Simulation summary

We ran AFQMC on AlBInP3 (Cm) and found that its atomization energy per atom is 4.138 eV/atom. When As4BeCdSi2 (I-4) is calculated with AFQMC, the atomization energy per atom is 3.441 eV/atom. When O2Sr (Immm) is calculated with AFQMC, the atomization energy per atom is 4.480 eV/atom. When AgAlS2 (P3m1) is calculated with AFQMC, the atomization energy per atom is 4.006 eV/atom.